Calculated properties

crystal & space group & method & result \\
\hline
SrIr3Sn2 & P6/mmm & r²SCAN & average Bader volume per Sr atom 18.4 Å^3; average Bader volume per Ir atom 23.3 Å^3; average Bader volume per Sn atom 16.9 Å^3 \\
D03 LaMg3 & - & r²SCAN & C_abs/V of a small sphere in water (400–700 nm) 16 μm²/μm³; C_abs/V of a small sphere in water (700–1350 nm) 5.0 μm²/μm³ \\